DFT results

* Fe₄Ni₁₅Ru (P4/mmm): r²SCAN net magnetic moment μ 1.28 Bohr magnetons per atom
* Li₂NpTe₃ (C2/m): r²SCAN+rVV10 net magnetic moment μ 0.00 Bohr magnetons per atom
* Ba₂RuOsO₆ (R3̄m): r²SCAN net magnetic moment μ 0.00 Bohr magnetons per atom
* Cr₃Co₂Ga₂ (R3m): r²SCAN net magnetic moment μ 0.00 Bohr magnetons per atom
* NbSeS (P6̄m2): r²SCAN+rVV10 net magnetic moment μ 0.27 Bohr magnetons per atom
* KPb₂PuBr₈ (P2/m): r²SCAN+U net magnetic moment μ 0.42 Bohr magnetons per atom
* NiMnSe₃ (R3̄): r²SCAN net magnetic moment μ 0.60 Bohr magnetons per atom
* Ti₃MoRu (Cmcm): r²SCAN net magnetic moment μ 0.22 Bohr magnetons per atom
* NpMoO₄(OH)₂ (P1̄): r²SCAN net magnetic moment μ 0.30 Bohr magnetons per atom
* manganese telluride (Pnma): r²SCAN+rVV10 net magnetic moment μ 0.00 Bohr magnetons per atom
* Mn3CoAs4 (P2/m): r²SCAN net magnetic moment μ 1.48 Bohr magnetons per atom
* RbHgFe2Br8 (P-1): r²SCAN+U+rVV10 net magnetic moment μ 0.00 Bohr magnetons per atom